DFT (r2SCAN) predicts that Ba3Ge4Ni4 (space group No. 71) has an ε1 at 633 nm of -2.2 and an optical dielectric constant (imaginary part, 633 nm) of 12. DFT (r2SCAN) predicts that Mn3NiV4 (space group No. 47) has an ε1 at 633 nm of 3.3 and an optical dielectric constant (imaginary part, 633 nm) of 20. r²SCAN+rVV10 gives IrTaTe4 (space group No. 8) an ε1 at 633 nm of 14 and an optical dielectric constant (imaginary part, 633 nm) of 12. DFT (r2SCAN) gives AuMg4Pd2Rh (space group No. 166) an ε1 at 633 nm of -10 and an optical dielectric constant (imaginary part, 633 nm) of 12. DFT (r2SCAN) predicts that Co3MnN4 (space group No. 121) has an ε1 at 633 nm of -2.1 and an optical dielectric constant (imaginary part, 633 nm) of 22. DFT (r2SCAN) predicts that PRh6Sc2 (space group No. 225) has an ε1 at 633 nm of 1.5 and an optical dielectric constant (imaginary part, 633 nm) of 32. DFT (r2SCAN) predicts that SnTeZr (space group No. 139) has an ε1 at 633 nm of 6.3 and an optical dielectric constant (imaginary part, 633 nm) of 21. r²SCAN+rVV10 predicts that AsF3I (space group No. 7) has an ε1 at 633 nm of 0.19 and an optical dielectric constant (imaginary part, 633 nm) of 1.6.